Calculated properties

ZnTi(BO3)2 (P21/c), Zn vacancy | r2SCAN with HSE06 band edges | 300 K emission peak width (FWHM) for capture of a CBM electron by the -1 charge state: 0.80 eV